DFT results

According to TASK, trigonal In₃Ga₅Se₅S₃ (space group P3m1, No. 156) (+1.5% biaxial strain in the (0001) plane) has a computed min. direct gap of 1.647 eV.
According to HSE06, triclinic C₁₀H₁₄O₄Pt (space group P1̄, No. 2) (-0.5% biaxial strain in the (001) plane) has an electron band mass of 2.45 m_e.